First-principles data

Q: What does transition-state theory on RPBE with r2SCAN+rVV10's prefactor give for Mn/Ir(100), single adatom at a close-packed step (remark: the same calculation in r2SCAN+rVV10 missed its lab check on barriers)?
A: The terrace diffusion hop rate per path at 25 °C is 9.2 s⁻¹, the terrace diffusion hop rate per path at 100 °C is 2000 s⁻¹, the terrace diffusion hop rate per path at 250 °C is 890000 s⁻¹ and the terrace diffusion hop rate per path at 400 °C is 2.6e+07 s⁻¹.

Task: estimate the r2SCAN+rVV10//rev-vdW-DF2 result for the reaction SiCl2* → SiCl* + Cl* on Mo/Si-terminated tetragonal MoSi2(110) (remark: the same calculation in rev-vdW-DF2 missed its lab check).
Answer: activation energy from the adsorbed reactant 0.17 eV and transition-state energy relative to the gas-phase reactant -2.75 eV

Q: What does transition-state theory on HSE06-D3(BJ)//r2SCAN+rVV10 give for the etch step (*Ge)2(*GeH)Ge(SH) + HCl(g) → (*Ge)2GeCl(SH) + *GeH2 (HCl breaking the Ge-Ge dimer bond) on (2×1)-reconstructed Ge(100) with SH/H-capped dimers (one of each per dimer), every SH on the same side of the row (Ge site with initial Ge–S 2.26 Å and Ge–Ge 2.45/2.46/2.50 Å, 1.28 nm² cell) (remark: r2SCAN+rVV10 missed its lab check on barriers; a lower path may exist)?
A: The log10 of the reaction rate per free site (s⁻¹) from the gas at 1 Torr and 25 °C is -16.0, the log10 of the reaction rate per free site (s⁻¹) from the gas at 1 Torr and 250 °C is -7.9, the log10 of the reaction rate per free site (s⁻¹) from the gas at 1 Torr and 600 °C is -3.4, the log10 k_ads→TS (s⁻¹) at 25 °C, adsorbed state as reactant is -11.4, the log10 k_ads→TS (s⁻¹) at 250 °C, adsorbed state as reactant is -1.0 and the log10 k_ads→TS (s⁻¹) at 600 °C, adsorbed state as reactant is 4.5.

Task: estimate the RPBE ΔSCF on r2SCAN+rVV10 geometries result for a P atom (bonded to 3 F, and to Cu of the surface) of intact adsorbed PF3 on bare Cu(111) (coverage 1.14 per nm²) (remark: its lab check passed, but had no case like this).
Answer: binding energy of the P 2p3/2 photoemission line (zero at the Fermi level, calibrated using one measured line) 133.78 eV

Task: estimate the DD-r2SCAN result for an Y_Sn center in cassiterite (SnO2) (spin magnetic moments of 2 and 1 μB in charge states +1 and 0, respectively) (remark: from an extrapolated curve; such barriers missed their lab check, and real ones can be far lower).
Answer: ΔEb for electron capture, q = +1 (classical, from potential energy curves along the configuration coordinate) 0.45 eV, Marcus barrier for electron capture in charge state +1 0.53 eV, classical h⁺ capture barrier (CCD curve crossing, q_initial = 0) 0.02 eV and Marcus barrier for hole capture in charge state 0 0.03 eV

Q: What does r2SCAN on HSE06 geometries give for an Ag_Ga center in wurtzite GaN (charge 0, spin 1, about Cs symmetry, nucleus: Ga with 4 N at 1.93 to 1.95 Å, 1.93 Å from the atom with the most spin, mean of 2 alike)?
A: The CQ(⁶⁹Ga) is 5.97 MHz and the Voronoi atomic spin population ρ is -0.003 electrons.

Q: What does r2SCAN+rVV10 on rescaled r2SCAN geometries give for the bound O–vacancy pair, with the vacancy on the B site, in hexagonal ZrB2 (#191) (O at a site neighboring 1 B) (remark: not checked against measurements)?
A: The binding energy Eb between the vacancy and the O interstitial (zero-point vibrations omitted, positive if binding is favourable) is 3.15 eV and the O–vacancy binding energy (relative to interstitial O, positive for attraction, with r2SCAN ZPE correction) is 3.18 eV.

Q: What does r2SCAN ΔSCF on r2SCAN+rVV10 geometries give for a Si atom (in SiH2; bonded to 2 H, and to 2 O of the surface) of reacted SiH2Cl2 (split into SiH2 (on O) and 2 × Cl (on La)) on hydroxylated hexagonal La2O3(0001), with 10.0 OH per nm² (coverage 0.83 per nm²) (remark: not checked against measurements; one of several forms of this termination; the surface is metastable, as it has a lower form; other products may be lower; a little less sure, as it converged slowly)?
A: The Si 2p3/2 BE shift relative to gas-phase SiH2Cl2 (Si bonded to 2 H and 2 Cl) is -2.58 eV and the final-state term of ΔEB(Si 2p3/2) relative to Si coordinated to 2 H and 2 Cl in gaseous SiH2Cl2 is -0.90 eV.

Task: estimate the r2SCAN+rVV10 result for Na-doped polar orthorhombic ZrO2 (Pca2₁) with Na on 6.25% of cation sites and charge-compensating vacancies on 4.69% of O sites (zero stress, one Zr30Na2O61 special quasirandom structure (SQS)).
Answer: mass density ρ 5.716 g/cm³ and effective polar phonon wavenumber 293 1/cm

Q: What does PBEsol on rescaled r2SCAN geometries give for an isolated 4.94 nm thick (110) slab of cubic W (#229) (22-atomic-layer-thick film) (remark: this method missed its lab check on elements' work functions)?
A: The workfunction ϕ is 4.89 eV.

Task: estimate the HSE06 result for Cu on Al's site in Al2SbAs (P-4m2) (an ordered alloy) (remark: this method missed its lab check).
Answer: highest thermodynamically stable charge state 0.00 e and lower end of the stable charge-state range -2 e

Task: estimate the r2SCAN+rVV10 on rev-vdW-DF2 geometries result for an ordered monolayer of the silanetriol C11H27NO3Si (O-H* + R-Si(OH)3 → O-Si(OH)2R* + H2O, R = 11-aminoundecyl) on OH/NH-terminated β-Si3N4(0001) (6.0 and 6.0 nm⁻², respectively) (remark: this kind of calculation missed its lab check; the silanes aren't cross-linked).
Answer: grafting density σ with the lower energy per molecule (tested at 2 and 4) 2.00 molecules/nm²

Task: estimate the B3LYP-D4/C-PCM result for the second transition state in the aqueous cleavage of the Si-N bond of Si(NHSiH3)(OH)2-NHSiH3 (a cluster model of silicon nitride) by HO2⁻ (keeping its O-O bond) (3 further explicit waters, etchant at 1 mol/L, associative path; at this point: H transfer).
Answer: Si(central)–N(leaving) bond length 1.851 Å and magnitude of the imaginary vibrational frequency 849 1/cm

Task: estimate the PBEsol ΔSCF on r2SCAN+rVV10 geometries result for a Zr atom (in C8H26N4Zr; bonded to 4 N, and to 2 O of the surface) of reacted Zr(NMe2)4 (turned into C8H26N4Zr (with H2 from the slab, on O)) on hydroxylated (001) surface of anatase TiO2 with 4.7 terminal OH groups per nm² (0.78 nm⁻² coverage) (remark: its lab check passed, but had no case like this; the real surface's full reconstruction is left out; its calibration, in a metal, may not carry over; other products may be lower; less sure for a transition metal in a compound).
Answer: Zr 3d5/2 BE (vs. E_vac of the adsorbate-free surface, one-point calibration to experiment) 186.20 eV

Task: estimate the HSE06 on r2SCAN geometries result for a Ga atom (bonded to 5 O at 1.83 to 2.16 Å) in amorphous Ga2O3 (a-Ga2O3) (quenched, defect-free, sample ID 5) (remark: such values missed their lab check; a learned potential made the glass).
Answer: ⁷¹Ga QCC (C_Q) -21.5 MHz

Task: estimate the r2SCAN on HSE06 geometries result for the O_As–Te_As complex in zinc-blende GaAs (charge +1, spin 1/2, about C1 symmetry, nucleus: Ga with 1 O at 1.97 Å, 2 As at 2.44 to 2.48 Å and 1 Te at 2.74 Å, 3.84 Å from the atom with the most spin) (remark: this charge is never the stable one).
Answer: Voronoi atomic spin population ρ 0.030 electrons

Q: What does r2SCAN on HSE06 geometries give for Nb on Hf's site in monoclinic HfO2 (P21/c) (charge 0, spin 1/2, about C1 symmetry, nucleus: Hf with 7 O at 2.05 to 2.24 Å, 3.4 Å from the atom with the most spin) (remark: hardly checked against measurements for such a metal; the isotropic part lacks core polarization)?
A: The A_iso(¹⁷⁷Hf) is 5.15 MHz and the ¹⁷⁷Hf anisotropic hyperfine parameter b (A∥ = a + 2b) is 0.49 MHz.

Q: What does rev-vdW-DF2 give for SiH3OC(CF3)(CHC(CF3)(O))* → SiH2OC(CF3)(CHC(CF3)(O))* + H* on Rh(100) (remark: it probably has a faster way to split; the saddle is mainly another motion than the bond's breaking)?
A: The Si-H bond length in the transition state (breaking bond) is 1.58 Å, the modulus of the imaginary harmonic frequency of the transition structure on a rigid slab is 78 1/cm, the net adsorbate charge at the transition state from Bader analysis is -0.71 e and the change in forward activation energy on including zero-point energy is -0.06 eV.

Task: estimate the r2SCAN molecular dynamics result for a lattice C atom given an initial recoil energy in hexagonal SiC (#186) (4H polytype, single trajectory of a 97.2 eV PKA on one of the inequivalent sites, coordinated by 4 Si, 192-atom supercell at 0 K, recoil direction about 3° from [0001] and 68° from the direction to a bonded neighbor, impact parameter 0.2 Å with the Si atom 3.1 Å ahead).
Answer: recoil atom kinetic energy after 23.91 fs 10.03 eV, recoil atom kinetic energy after 35.94 fs 0.86 eV, recoil atom kinetic energy after 55.07 fs 1.35 eV, recoil atom kinetic energy after 81.55 fs 0.47 eV, recoil atom kinetic energy after 120.92 fs 0.65 eV and recoil atom kinetic energy after 180.2 fs 1.08 eV

Task: estimate the r2SCAN on HSE06 geometries result for the Li_Zn–Sn_Ga complex in monoclinic ZnGaInO4 (#10) (Ga and Zn ordered in rows, charge +1, spin 1/2, about C1 symmetry, nucleus: In with 6 O at 2.15 to 2.24 Å, 4.61 Å from the atom with the most spin) (remark: the isotropic part lacks core polarization).
Answer: Fermi contact hyperfine parameter a of ¹¹⁵In -39.2 MHz and axial hyperfine parameter b for indium-115 (with A∥ = a + 2b) 0.69 MHz

Task: estimate the LAK on r2SCAN geometries result for InAlP2 (P-4m2) with Te on 1.56% of the P sites (3.4×10²⁰ cm⁻³) (ordered alloy, periodic array of neutral dopants, at the undoped r2SCAN lattice, no spin-orbit coupling) (remark: not checked against measurements).
Answer: M_rms·V_cell for dopant scattering of electrons (q = 1.11 Å⁻¹, states 0.14 eV from Ec) 98 eV Å³

Task: estimate the r2SCAN+rVV10 result for one Ne atom in amorphous GeSe2 (at one cell's lowest site, centred 3.58 Å from the nearest atom of the undisturbed glass, closest contact Ne to Se 3.58 Å, at rest) (remark: a learned potential made the glass).
Answer: maximum guest harmonic frequency in the frozen-host approximation 50 1/cm, 2nd highest harmonic eigenfrequency of the guest with the glass immobilised 50 1/cm and 3rd highest guest harmonic frequency in the frozen-host approximation 40 1/cm

Task: estimate the HSE06-D3(BJ)//r2SCAN+rVV10 result for the reaction O-SiH3* + glycol → O-SiH2(OCH2CH2OH)* + H2 (co-reactant's ligand exchange; following O-H* + SiH3(NiPr2) → O-SiH3* + HNiPr2; the grafted Si is bonded to one O of the surface) on (101) face of α-cristobalite (SiO2) bearing 4.9 single silanols (≡Si–OH) per square nanometre (1.63 nm² supercell) (remark: not checked against measurements).
Answer: adsorption energy E_ads of the reactant (negative = exothermic) -0.98 eV, E(separated products) − E(separated reactants) -1.39 eV, energy of the separated products relative to the separated reactants for the best site identified -1.50 eV, energy of reaction with all products still adsorbed, relative to the isolated reactants -1.45 eV and energy of desorption of the volatile reaction product 0.06 eV

Q: What does rev-vdW-DF2 give for Ni(CH3CH(CH2)NCHCHNCH(CH3)CH3) adspecies on the Al-terminated (100) surface of NiAl (remark: this method missed its lab check)?
A: The formation energy referenced to solid Ni and gas-phase CH4, NH3 and H2 is 4.09 eV.